Simulation summary

## NiSi2 (space group Fm-3m), +2% uniaxial strain along [111], other dimensions held
PET-OMAD-S (machine-learned potential) results
lowest zone-centre optic mode frequency (negative when imaginary): 291.0 cm^-1

## trigonal ordered In₀.₅Ga₀.₅Sb (space group P3m1, #156)
GGA-PBE results
lowest zone-centre optic mode frequency (negative when imaginary): 31.86 cm^-1